- 2H-gallium monosulfide: r2SCAN0, Reuss's bound, as under hydrostatic pressure bulk elastic modulus 14 GPa [lab value: bulk modulus 37 GPa]
- silver monoiodide [F$\bar{4}$3m, cubic]: r2SCAN+rVV10, corrected for spin-orbit coupling heat of formation -0.23 eV/atom [lab value: formation enthalpy -14.91 kcal/mol, or -0.3233 eV/atom (zinc blende (γ))]
- corundum-type Mg$_4$Ta$_2$O$_9$ [P$\bar{3}$c1, trigonal], geometry: r2SCAN: G0W0 from r2SCAN theoretical minimum vertical gap between the valence and conduction bands 6.94 eV
- PbFeO(BO$_3$) [Pnma, orthorhombic]: r²SCAN binding energy per atom relative to free atoms 5.49 eV/atom